At the HSE06 level, ScN (P42/mnm) shows a calculated band-gap energy of 3.2 eV. When ScN (Fm-3m) is measured, the band gap is 0.9 eV. According to HSE06, PtK$_4$P$_2$ (R-3m) has a calculated band-gap energy of 0.0 eV.